We ran TASK on interstitial H near the interface of SiO2 on relaxed Si0.25Ge0.75(001) (5.7 Å deep in the amorphous SiO₂ measured from interface #2, number of bonds: 1 to O for charge +1 e, 1 to Si for charge -1 e) (remark: one site in one model; shallow levels aren't counted; its depth differs with its charge) and found that its q (E_VBM ≤ EF ≤ E_CBM, Si₀.₂₅Ge₀.₇₅) is -1 e.